Calculated properties

The Ba_W + W_Ba antisite pair in Ba2 O5 W1 (Pnma, #62) (charge: 0) was studied in r²SCAN, where its close anti-site pair energy equals 6.90 eV.
Within r²SCAN, ZnMn4O8 (R-3m) is found to have a net magnetization of 0.31 μ_B/atom.